How well do first-principles methods describe YC (Fm-3m)?

Lattice constant a: calculated: r2SCAN 5.087 Å | experiment: 5.11 Å (NaCl type)